Calculated properties

We ran r2SCAN on Li₂AgF₆ (space group C2/m) and found that its volume is 10.6 Å³ per atom.
When NdIr₆B₂C (space group I4/mmm) is calculated with r2SCAN+rVV10 (remark: 4f moments left out), the net moment is 0.00 μB per atom.
We ran r2SCAN on TiCuSb (space group Cmcm) and found that its net moment is 0.00 μB per atom.
When AgAu₂I₃ (space group Cmc2₁) is calculated with HSE06, the calculated band gap is 2.49 eV.